Compound; Space group; System; Functional; Remark; Result
Sc2V3O8; #2; (010) slab, O-terminated, with O and ScV beneath; r²SCAN+U; -; specific surface energy 1.25 J/m2
YFe2Al10; #63; dilute limit of Co doping; DFT (r2SCAN); it replaces Fe; "enthalpy of solution at saturation -0.13 eV; volume difference relative to the pure host -2.0 Å³ per solute atom"
CaScS2F; #129; (001) slab, S-terminated, with Sc beneath, from the bulk band edges; hybrid DFT (HSE06); -; IP 5.79 eV
CuHg2AlSe4; #82; magnesium replacing aluminum (Mg_Al), in the growth that favours it most; r²SCAN+rVV10 with HSE06 band edges; -; "E_f(q = 0, E_F = E_VBM) 1.00 eV; E_f(q = -1, E_F = E_VBM) 1.02 eV"
zeolite Li-A(BW) (LiAlSiO4·H2O); -; (100) slab, O-terminated, with H2O beneath, from the bulk band edges; DFT (r2SCAN); -; EA 1.84 eV
monoclinic HfO2; P21/c; Ba on Hf's site next to W on Hf's site; PBE0; "the host may rearrange around Ba_Hf–W_Hf(+2); the host may rearrange around Ba_Hf–W_Hf(+3)"; ε(3+/2+) − E_v 0.71 eV
Dy2ZnS4; #62; nickel replacing zinc (Ni_Zn), in the growth that favours it most; r²SCAN with HSE06 band edges; -; E_f(q = -2, E_F = E_VBM) 5.25 eV
BaSr2O3; Immm; (103) surface, ending in BaSr2O3 over BaSr2O3; DFT (r2SCAN); -; directionally averaged tensile surface stress 1.7 N/m
potassium hexabromostannate; #128; (201) slab, terminated by half a layer of Br, with half a layer of Br, half a layer of K2Br2, half a layer of Br, Sn, half a layer of Br and K2Br2 beneath, from the bulk band edges; hybrid DFT (HSE06); -; EA 4.89 eV
wurtzite aluminum antimonide; -; aluminum interstitial (Al_i), in the growth that favours it most; r²SCAN+rVV10 with HSE06 band edges; -; "E_f(q = +3, E_F = E_VBM) 2.19 eV; E_f(q = +2, E_F = E_VBM) 1.55 eV; E_f(q = +1, E_F = E_VBM) 1.31 eV; E_f(q = 0, E_F = E_VBM) 2.79 eV"
BaZn3Sn4O12; #204; hole trapped by its own lattice distortion; DFT (r2SCAN); -; "self-trapping energy 0.60 eV; E_t − E_v 1.34 eV; energy cost of the lattice distortion 0.74 eV; hopping barrier 0.22 eV"
BaVO3Cl; #62; (001) slab, O-terminated, with BaO2 beneath, from the bulk band edges; DFT (r2SCAN); -; IP 7.16 eV
Y3Mg3IrPd2; P-62m; (10-10) surface, ending in Y over Pd; DFT (r2SCAN); -; work function Φ 3.04 eV
full-Heusler Co2MnAl; -; dilute limit of Sn doping; DFT (r2SCAN); it replaces Al; "enthalpy of solution at saturation 0.21 eV; volume difference relative to the pure host 7.7 Å³ per solute atom"
body-centered cubic niobium; -; dilute limit of Al doping; DFT (r2SCAN); it replaces Nb; "ΔH_sol (elemental solute reference) -0.75 eV; enthalpy of solution at saturation 0.29 eV; volume difference relative to the pure host -2.4 Å³ per solute atom; vacancy–solute binding energy at the most strongly binding neighbor site 0.35 eV"
α-quartz silica; #154; -; r²SCAN with HSE06 band edges; only lower bounds; "p-type pinning level above the valence band edge 0.16 eV; E_C − E_F at the n-type dopability limit -0.06 eV"
SrCaSn; Pnma; (101) surface, ending in SrSn over Sr; DFT (r2SCAN); -; "outward relaxation of surface Sr atoms relative to the slab center 0.12 Å; outward relaxation of surface Sn atoms relative to the slab center -0.18 Å"
Zr2TiAg; P4/mmm; (001) surface, ending in Zr over Ti; DFT (r2SCAN); -; work function Φ 3.79 eV
Y6WO12; #148; (0001) slab, terminated by 3 O, with 3 O and 3 Y beneath, from the bulk band edges; hybrid DFT (HSE06); -; EA 2.52 eV
chalcopyrite MgSnP2; -; tin-on-phosphorus antisite defect (Sn_P); r²SCAN with HSE06 band edges; -; "ε(+/0) − E_v 0.44 eV; E_c − ε(+/0) 1.66 eV; ε(0/−) − E_v 1.28 eV; E_c − ε(0/−) 0.81 eV"
nickelblödite (Na2Ni(SO4)2·4H2O); -; (010) slab, O-terminated, with O, S (out of SO), OH, O (out of SO), H, OH and Na beneath, from the bulk band edges; hybrid DFT (HSE06); -; EA 3.96 eV
BaCu4S3; Cmcm; P on S's site, site 4c at 0 0.94 0.25; r²SCAN with HSE06 band edges; The perfect crystal gains by a distortion that a defect or a carrier set off in another calculation, so it is probably unstable at 0 K, and these numbers are for the undistorted form; "ε(0/−) − E_v 0.01 eV; E_c − ε(0/−) 0.87 eV"
Ba4SrAu3; #9; (100) slab, terminated by half a layer of Ba, with Sr beneath; DFT (r2SCAN); -; work function Φ 2.33 eV
GaAlSb2; #160; aluminum vacancy (V_Al), in the growth that favours it most; r²SCAN+rVV10 with HSE06 band edges; -; formation energy with the Fermi level at midgap 2.07 eV
AgCuHgSiS4; I-4; Mg on Cu's site; hybrid DFT (HSE06); -; "ε(+/0) − E_v 1.45 eV; E_c − ε(+/0) 0.01 eV"
wurtzite gallium nitride; -; boron–beryllium defect pair (B_Ga–Be_i); hybrid DFT (HSE06); -; "ε(2+/0) − E_v 2.87 eV; E_c − ε(2+/0) 0.32 eV"
Sr0.333Ca2.667SiO; #62; random-alloy phase; r²SCAN+rVV10; The cell didn't keep the structure that is given, since the atoms of one kind of site moved 0.18 Å together, so its values are those of a distorted form; "average length of the strontium–oxygen bonds in this structure 2.46 Å; average length of the calcium–oxygen bonds in this structure 2.36 Å"
wolframite-type InVO4; P2/c; V on In's site; r²SCAN with HSE06 band edges; further charges may be stable; full width at half maximum of the emission band at 300 K for hole capture at charge +1 0.55 eV
BaCu6Ge2S8; #57; aluminum replacing germanium (Al_Ge), site 4d at 0.46 0.96 0.25, in the growth that favours it most; r²SCAN with HSE06 band edges; -; formation energy with the Fermi level at midgap -0.18 eV
L21 Fe2TiSn; -; (111) slab, Fe-terminated, with Sn beneath; DFT (r2SCAN); -; work function Φ 3.68 eV
Cd0.364Zn0.636Se; P63mc; random alloy; r²SCAN+rVV10; -; formation energy from the elements -0.78 eV per atom
aluminum tantalate; #12; (001) slab, terminated by 2 O, with Al beneath, from the bulk band edges; DFT (r2SCAN); -; IP 7.56 eV